Calculated properties

*RuHCl(CO)3 → *RuCl(CO)3 + *H on the Al/Ru-terminated RuAl(110) facet by harmonic transition-state theory on RPBE//rev-vdW-DF2 => log10 of the forward rate constant in s⁻¹ at 200 °C 13.0, log10 of the forward rate constant in s⁻¹ at 300 °C 13.1, log10 of the forward rate constant in s⁻¹ at 400 °C 13.1, log10(k_rev/s⁻¹) at 300 °C, per site at unit coverages 7.7
bond-breaking step CH3OH* → CH3O* + hydrogen adatom on molybdenum (110) with a preadsorbed CO density of 12.5 nm⁻², 1.12 nm² cell by harmonic transition-state theory on RPBE//rev-vdW-DF2 (remark: the reactant is unbound in this method, so this means little) => log10 of the forward rate constant in s⁻¹ at 200 °C 6.3, log10 of the forward rate constant in s⁻¹ at 300 °C 7.4, log10 of the forward rate constant in s⁻¹ at 400 °C 8.2
the reaction Co(tmeda)Cl2* + Si* → Co(tmeda)Cl* + SiCl* on Si-terminated CoSi2(111), tmeda: tetramethylethylenediamine by harmonic transition-state theory on r²SCAN+rVV10//rev-vdW-DF2 (remark: the same calculation in rev-vdW-DF2 missed its lab check on barriers; the barrier may be too low, as DFT didn't follow the whole path; a lower minimum lies just before the saddle) => log10 of the site-normalized forward rate constant in s⁻¹ at unit coverages, 200 °C 5.9, log10 of the site-normalized forward rate constant in s⁻¹ at unit coverages, 300 °C 6.8, log10 of the site-normalized forward rate constant in s⁻¹ at unit coverages, 400 °C 7.4
cleavage of AlI3* into AlI2* and I* on the (110) face of Al/Ni-terminated NiAl predosed with 1.2 iPr-amd per square nanometre, 1.64 nm² cell, iPr-amd: N,N'-diisopropylacetamidinate by harmonic transition-state theory on rev-vdW-DF2 (remark: this method missed its lab check on clean surfaces' barriers; a bond is so stretched that an adsorbate may be little more than its pieces; an adsorbed state may be short-lived; it may split as it lands; no saddle was found on the path; may be too fast, as any rise to the separated fragments isn't counted) => log10 of the forward rate constant in s⁻¹ at 200 °C 13.0, log10 of the forward rate constant in s⁻¹ at 300 °C 13.1, log10 of the forward rate constant in s⁻¹ at 400 °C 13.1
SiH4* + F* -> SiH3* + HF* on Si/Ti-terminated C54 TiSi2 (131) (lattice parameters a < b < c) by harmonic transition-state theory on RPBE//rev-vdW-DF2 (remark: a lower path, on which other bonds change too, may exist) => log10 of the site-normalized forward rate constant in s⁻¹ at unit coverages, 200 °C -6.6, log10 of the site-normalized forward rate constant in s⁻¹ at unit coverages, 300 °C -3.2, log10 of the site-normalized forward rate constant in s⁻¹ at unit coverages, 400 °C -0.8, log10(k_rev/s⁻¹) at 300 °C, per site at unit coverages 3.9
HCHO* → CH2* + O* step on a θ-CuAl2(101) slab with mixed Al/Cu termination by harmonic transition-state theory on RPBE//rev-vdW-DF2 => log10 of the forward rate constant in s⁻¹ at 200 °C 4.2, log10 of the forward rate constant in s⁻¹ at 300 °C 5.8, log10 of the forward rate constant in s⁻¹ at 400 °C 6.9, log10(k_rev/s⁻¹) at 300 °C, per site at unit coverages -3.9, log10 of the reactive sticking coefficient at 300 °C -4.2
scission of surface-bound Ir(CH2CHCH2)(CO) into surface-bound Ir(CH2CHCH2) and CO on Ir(100) by harmonic transition-state theory on r²SCAN+rVV10//rev-vdW-DF2 (remark: the same calculation in rev-vdW-DF2 missed its lab check on barriers) => log10 of the forward rate constant in s⁻¹ at 200 °C 9.5, log10 of the forward rate constant in s⁻¹ at 300 °C 10.2, log10 of the forward rate constant in s⁻¹ at 400 °C 10.7, log10(k_rev/s⁻¹) at 300 °C, per site at unit coverages 9.2
reaction Ni(tmeda)Cl2* + Al(CH3)3* → Ni(tmeda)Cl* + Al(CH3)3Cl* on Ni(111), tmeda: tetramethylethylenediamine by harmonic transition-state theory on r²SCAN+rVV10//rev-vdW-DF2 (remark: the same calculation in rev-vdW-DF2 missed its lab check on barriers; the path may rise further; only an estimate, as no saddle converged) => log10 of the site-normalized forward rate constant in s⁻¹ at unit coverages, 200 °C 13.0, log10 of the site-normalized forward rate constant in s⁻¹ at unit coverages, 300 °C 13.1, log10 of the site-normalized forward rate constant in s⁻¹ at unit coverages, 400 °C 13.1
SiH4* → SiH3* + H* step on ruthenium(0001) carrying 3.1 preadsorbed N,N'-dimethylacetamidinate (Me-amd) ligands per nm², 1.59 nm² cell, Me-amd: N,N'-dimethylacetamidinate by harmonic transition-state theory on optB88-vdW//rev-vdW-DF2 (remark: the same calculation in rev-vdW-DF2 missed its lab check on clean surfaces' barriers; an adsorbed state may be short-lived; it may split as it lands) => log10 of the forward rate constant in s⁻¹ at 200 °C 12.9, log10 of the forward rate constant in s⁻¹ at 300 °C 12.9, log10 of the forward rate constant in s⁻¹ at 400 °C 12.9
Rh(acac)(CO)2* → Rh(CH3C(O)CHC(CH2)O)(CO)2* + H* on Rh(111) with 11.4 preadsorbed Al atoms per nm², 1.57 nm² cell, acac: acetylacetonate by harmonic transition-state theory on r²SCAN+rVV10//rev-vdW-DF2 (remark: the same calculation in rev-vdW-DF2 missed its lab check on clean surfaces' barriers; the surface itself rearranges; a bond is so stretched that an adsorbate may be little more than its pieces; it may split as it lands; the layer has a lower arrangement that the search missed; the search may have missed a lower arrangement of the layer; the slab's lower magnetic state isn't used; may be too fast, as any rise to the separated fragments isn't counted; further bonds break past the saddle) => log10 of the forward rate constant in s⁻¹ at 200 °C 0.4, log10 of the forward rate constant in s⁻¹ at 300 °C 2.6, log10 of the forward rate constant in s⁻¹ at 400 °C 4.2
reaction IrCl(CO)3* → IrCl(CO)2* + CO* on Si-terminated IrSi(011) (axes b < a < c) precovered with 10.2 H per nm², 1.57 nm² cell by harmonic transition-state theory on r²SCAN+rVV10//rev-vdW-DF2 (remark: the same calculation in rev-vdW-DF2 missed its lab check on clean surfaces' barriers; the layer rearranges into a higher form than its reference, and a lower one may exist; may be too fast, as any rise to the separated fragments isn't counted) => log10 of the forward rate constant in s⁻¹ at 200 °C 12.5, log10 of the forward rate constant in s⁻¹ at 300 °C 12.5, log10 of the forward rate constant in s⁻¹ at 400 °C 12.5, log10 of the probability of reaction per impinging gas molecule at 300 °C, provided the layer does not block it 0.0
reaction [CH3][N]1[SiH]2[N]([CH3])[C]12[CH3]* → cyclo[C(CH3)(NCH3)N(CH3)SiH]* on Co(0001) by harmonic transition-state theory on RPBE//rev-vdW-DF2 (remark: the path may rise further; it probably has a faster way to split; only an estimate, as no saddle converged; further bonds break past the saddle) => log10 of the forward rate constant in s⁻¹ at 200 °C -10.8, log10 of the forward rate constant in s⁻¹ at 300 °C -7.3, log10 of the forward rate constant in s⁻¹ at 400 °C -4.9, log10 kb(300 °C) in s⁻¹, backward reaction 10.5, log10 of the reactive sticking coefficient at 300 °C -5.3
reaction cyclo[C(CH3)CH2CH2CHCH]* → MeCpH* + H* on Si-terminated ZrSi2(021) (axes c < a < b), MeCpH: 1-methylcyclopentadiene by harmonic transition-state theory on rev-vdW-DF2 (remark: this method missed its lab check on barriers) => log10 of the forward rate constant in s⁻¹ at 200 °C 2.5, log10 of the forward rate constant in s⁻¹ at 300 °C 4.3, log10 of the forward rate constant in s⁻¹ at 400 °C 5.6, log10(k_rev/s⁻¹) at 300 °C, per site at unit coverages 2.9
elementary step SiCl4* → SiCl3* + Cl* on the Si termination of Mo3Si(110) at 16.3 nm⁻² O precoverage, 1.35 nm² cell by harmonic transition-state theory on RPBE//rev-vdW-DF2 (remark: the surface itself rearranges; the layer rearranges into a lower form than its reference; the barrier may be too high, as the path starts above the reactants' lowest state; counts from the reactant's rearranged layer; the top may be too high, as its layer is in a higher form than the reactant's; the search may have missed a lower arrangement of the layer; may include a further rebuilding of the surface; the barrier may be too low, as DFT didn't follow the whole path; a lower path may have been missed; may be too fast, as any rise to the separated fragments isn't counted; the reactant is unbound in this method, so this means little) => log10 of the forward rate constant in s⁻¹ at 200 °C -6.6, log10 of the forward rate constant in s⁻¹ at 300 °C -3.2, log10 of the forward rate constant in s⁻¹ at 400 °C -0.8
the reaction Al(CH2CHCH2)Cl2* → Al(CH2CHCH2)Cl* + Cl* on Al-terminated Ni2Al3(10-11) by harmonic transition-state theory on r²SCAN+rVV10//rev-vdW-DF2 (remark: the same calculation in rev-vdW-DF2 missed its lab check on barriers) => log10 of the forward rate constant in s⁻¹ at 200 °C 11.7, log10 of the forward rate constant in s⁻¹ at 300 °C 11.9, log10 of the forward rate constant in s⁻¹ at 400 °C 12.0, log10(k_rev/s⁻¹) at 300 °C, per site at unit coverages 7.6, log10 of the reactive sticking coefficient at 300 °C 0.0
the reaction Si2H6* → 2 SiH3* on Co/Si-terminated CoSi(100) precovered with 2.6 acac per nm², 1.56 nm² cell, acac: acetylacetonate by harmonic transition-state theory on RPBE//rev-vdW-DF2 (remark: the surface itself rearranges; the layer rearranges into a higher form than its reference, and a lower one may exist; it may split as it lands; the barrier may be too high, as the path starts above the reactants' lowest state; the reactant is unbound in this method, so this means little) => log10 of the forward rate constant in s⁻¹ at 200 °C 5.0, log10 of the forward rate constant in s⁻¹ at 300 °C 6.4, log10 of the forward rate constant in s⁻¹ at 400 °C 7.4
reaction SiHCl3* → SiHCl2* + Cl* on Si-terminated PtSi(011) (axes b < a < c) precovered with 3.8 PF3 per nm², 1.58 nm² cell by harmonic transition-state theory on optB88-vdW//rev-vdW-DF2 (remark: the same calculation in rev-vdW-DF2 missed its lab check on clean surfaces' barriers; the layer has a lower arrangement that the search missed; the barrier may be too high, as the path starts above the reactants' lowest state; the layer rearranges into a higher form than its reference, and a lower one may exist; the saddle is mainly another motion than the bond's breaking; may be too fast, as any rise to the separated fragments isn't counted) => log10 of the forward rate constant in s⁻¹ at 200 °C 3.4, log10 of the forward rate constant in s⁻¹ at 300 °C 4.9, log10 of the forward rate constant in s⁻¹ at 400 °C 6.0, log10 of the probability of reaction per impinging gas molecule at 300 °C, provided the layer does not block it -5.7
surface reaction between WF6* and AlH3* giving WF5* and AlH3F* on tungsten (110) by harmonic transition-state theory on rev-vdW-DF2 (remark: this method missed its lab check on barriers; an adsorbed state has a lower form, perhaps behind a barrier; the path may rise further; only an estimate, as no saddle converged) => log10 of the site-normalized forward rate constant in s⁻¹ at unit coverages, 200 °C 9.5, log10 of the site-normalized forward rate constant in s⁻¹ at unit coverages, 300 °C 9.9, log10 of the site-normalized forward rate constant in s⁻¹ at unit coverages, 400 °C 10.2
the reaction HfBr2* + H* → HfBr* + HBr* on Hf/N-terminated HfN(100) by harmonic transition-state theory on rev-vdW-DF2 (remark: this method missed its lab check on barriers; a lower path, on which other bonds change too, may exist; freeing the products takes more than this barrier; a reactant or product has no intact minimum) => log10 of the site-normalized forward rate constant in s⁻¹ at unit coverages, 200 °C -22.7, log10 of the site-normalized forward rate constant in s⁻¹ at unit coverages, 300 °C -16.4, log10 of the site-normalized forward rate constant in s⁻¹ at unit coverages, 400 °C -12.0
splitting of surface-bound CH2CNH into surface-bound CH2CN and one hydrogen adatom on the nickel/silicon-terminated (010) face of NiSi (b the shortest axis, c the longest) by harmonic transition-state theory on rev-vdW-DF2 (remark: this method missed its lab check on barriers) => log10 of the forward rate constant in s⁻¹ at 200 °C 0.2, log10 of the forward rate constant in s⁻¹ at 300 °C 2.5, log10 of the forward rate constant in s⁻¹ at 400 °C 4.0, log10(k_rev/s⁻¹) at 300 °C, per site at unit coverages 4.8, log10 of the reactive sticking coefficient at 300 °C 0.0
SiH3OCH(CH3)2* fragmentation step giving CH3CH(CH3)O* + SiH3* on a Ti5Si3(0001) slab with an Si/Ti mixed termination by harmonic transition-state theory on r²SCAN+rVV10//rev-vdW-DF2 (remark: the same calculation in rev-vdW-DF2 missed its lab check on barriers; run without spin, with rev-vdW-DF2's change with spin added; the program warned about an electronic state; the barrier may be too low, as DFT didn't follow the whole path; it probably has a faster way to split) => log10 of the forward rate constant in s⁻¹ at 200 °C 9.3, log10 of the forward rate constant in s⁻¹ at 300 °C 10.0, log10 of the forward rate constant in s⁻¹ at 400 °C 10.5, log10(k_rev/s⁻¹) at 300 °C, per site at unit coverages -2.1, log10 of the reactive sticking coefficient at 300 °C 0.0
ring opening of adsorbed cyclo[CCHCH(O)CHCH] to CHCCHCHCHO* on Pt(111) by harmonic transition-state theory on r²SCAN+rVV10//rev-vdW-DF2 (remark: the same calculation in rev-vdW-DF2 missed its lab check on barriers) => log10 of the forward rate constant in s⁻¹ at 200 °C 4.8, log10 of the forward rate constant in s⁻¹ at 300 °C 6.4, log10 of the forward rate constant in s⁻¹ at 400 °C 7.6, log10 kb(300 °C) in s⁻¹, backward reaction -0.1
reaction Al(iPr-amd)(C2H5)* → Al(iPr-amd)* + C2H5* on Al/Cu-terminated η2-CuAl(001) (axes b < c < a), iPr-amd: N,N'-diisopropylacetamidinate by harmonic transition-state theory on r²SCAN+rVV10//rev-vdW-DF2 (remark: the same calculation in rev-vdW-DF2 missed its lab check on barriers) => log10 of the forward rate constant in s⁻¹ at 200 °C 4.0, log10 of the forward rate constant in s⁻¹ at 300 °C 6.2, log10 of the forward rate constant in s⁻¹ at 400 °C 7.7, log10(k_rev/s⁻¹) at 300 °C, per site at unit coverages 10.5
Si2H6* → 2 SiH3* over Si-terminated tetragonal MoSi2(112) bearing 19.4 Mo atoms/nm², 1.24 nm² cell by harmonic transition-state theory on r²SCAN+rVV10//rev-vdW-DF2 (remark: the same calculation in rev-vdW-DF2 missed its lab check on clean surfaces' barriers; the surface itself rearranges; the layer rearranges into a lower form than its reference; an adsorbed state may be short-lived; it may split as it lands; the path may rise further; only an estimate, as no saddle converged; further bonds break past the saddle) => log10 of the forward rate constant in s⁻¹ at 200 °C 10.3, log10 of the forward rate constant in s⁻¹ at 300 °C 10.4, log10 of the forward rate constant in s⁻¹ at 400 °C 10.5
dissociation of adsorbed CH2CHCHN(CH2)CH2 into adsorbed CH2NCH2 and CH2CHCH on Si-terminated NiSi2(111) with 7.8 preadsorbed O atoms per nm², 1.15 nm² cell by harmonic transition-state theory on rev-vdW-DF2 (remark: this method missed its lab check on clean surfaces' barriers; the surface itself rearranges; the layer rearranges into a lower form than its reference; an adsorbed state may be short-lived; the layer has a lower arrangement that the search missed; counts from the reactant's rearranged layer; the search may have missed a lower arrangement of the layer; may include a further rebuilding of the surface) => log10 of the forward rate constant in s⁻¹ at 200 °C -1.9, log10 of the forward rate constant in s⁻¹ at 300 °C 0.8, log10 of the forward rate constant in s⁻¹ at 400 °C 2.7
decomposition of Al(CH3)2Cl* to Al(CH3)Cl* + CH3* on CH2CHCH2-covered Al/Co-terminated CoAl(110) at 3.3 CH2CHCH2/nm², 0.91 nm² cell by harmonic transition-state theory on RPBE//rev-vdW-DF2 (remark: the barrier may be too high, as the path starts above the reactants' lowest state; the saddle has no imaginary mode on a rigid slab; may be too fast, as any rise to the separated fragments isn't counted; the reactant is unbound in this method, so this means little) => log10 of the forward rate constant in s⁻¹ at 200 °C 4.7, log10 of the forward rate constant in s⁻¹ at 300 °C 6.0, log10 of the forward rate constant in s⁻¹ at 400 °C 6.9
Al(N(CH3)2)F(ads) → AlF(ads) + N(CH3)2(ads) on D0₂₃ ZrAl3(110) (Al-terminated) by harmonic transition-state theory on optB88-vdW//rev-vdW-DF2 (remark: the same calculation in rev-vdW-DF2 missed its lab check on barriers) => log10 of the forward rate constant in s⁻¹ at 200 °C 4.2, log10 of the forward rate constant in s⁻¹ at 300 °C 5.8, log10 of the forward rate constant in s⁻¹ at 400 °C 7.0, log10(k_rev/s⁻¹) at 300 °C, per site at unit coverages 7.3
dissociation of adsorbed AlH(CH3)2 into adsorbed Al(CH3)2 and H on Al/Rh-terminated RhAl(110) with 15.8 preadsorbed Al atoms per nm², 1.01 nm² cell by harmonic transition-state theory on r²SCAN+rVV10//rev-vdW-DF2 (remark: the same calculation in rev-vdW-DF2 missed its lab check on clean surfaces' barriers; the surface itself rearranges) => log10 of the forward rate constant in s⁻¹ at 200 °C 9.7, log10 of the forward rate constant in s⁻¹ at 300 °C 10.3, log10 of the forward rate constant in s⁻¹ at 400 °C 10.8, log10(k_rev/s⁻¹) at 300 °C, per site at unit coverages 12.7, log10 of the reactive sticking coefficient at 300 °C 0.0
dissociation of adsorbed SiH2I2 into adsorbed SiH2I and adsorbed I on Ni-terminated δ-Ni2Si(100), axes ordered b < a < c, at a CH2CHCH2 precoverage of 2.9 nm⁻², 1.05 nm² cell by harmonic transition-state theory on optB88-vdW//rev-vdW-DF2 (remark: the same calculation in rev-vdW-DF2 missed its lab check on clean surfaces' barriers; the layer rearranges into a higher form than its reference, and a lower one may exist; it may split as it lands; the barrier may be too high, as the path starts above the reactants' lowest state; the saddle has no imaginary mode on a rigid slab; the barrier may be too low, as DFT didn't follow the whole path) => log10 of the forward rate constant in s⁻¹ at 200 °C 1.6, log10 of the forward rate constant in s⁻¹ at 300 °C 3.5, log10 of the forward rate constant in s⁻¹ at 400 °C 4.7
the reaction Mo(HBr)(NH)Br* → Mo(NH)Br* + HBr* on Mo/N-terminated β-Mo2N(001) by harmonic transition-state theory on optB88-vdW//rev-vdW-DF2 (remark: the same calculation in rev-vdW-DF2 missed its lab check on barriers; the program warned about an electronic state) => log10 of the forward rate constant in s⁻¹ at 200 °C 6.3, log10 of the forward rate constant in s⁻¹ at 300 °C 7.4, log10 of the forward rate constant in s⁻¹ at 400 °C 8.1
surface reaction SiH3N(CH3)2* → SiH2N(CH3)2* + H* over MnP-structured RhSi(011), Si-terminated, axes b < a < c, with a preadsorbed F density of 10.1 per nm², 1.58 nm² cell by harmonic transition-state theory on rev-vdW-DF2 (remark: this method missed its lab check on clean surfaces' barriers; the surface itself rearranges; the layer rearranges into a lower form than its reference; it may split as it lands; the layer has a lower arrangement that the search missed; counts from the reactant's rearranged layer; may include a further rebuilding of the surface; may be too fast, as any rise to the separated fragments isn't counted) => log10 of the forward rate constant in s⁻¹ at 200 °C 11.0, log10 of the forward rate constant in s⁻¹ at 300 °C 11.3, log10 of the forward rate constant in s⁻¹ at 400 °C 11.5
dissociation of adsorbed Nb(CH3)3Cl2 into adsorbed Nb(CH3)3Cl and adsorbed Cl on the Si-terminated (10-12) surface of NbSi2 precovered with 7.8 Cl per nm², 1.53 nm² cell by harmonic transition-state theory on optB88-vdW//rev-vdW-DF2 (remark: the same calculation in rev-vdW-DF2 missed its lab check on clean surfaces' barriers; the surface itself rearranges; an adsorbed state may be short-lived; the layer has a lower arrangement that the search missed; the layer rearranges into a higher form than its reference, and a lower one may exist; may be too fast, as any rise to the separated fragments isn't counted) => log10 of the forward rate constant in s⁻¹ at 200 °C -28.8, log10 of the forward rate constant in s⁻¹ at 300 °C -22.2, log10 of the forward rate constant in s⁻¹ at 400 °C -17.6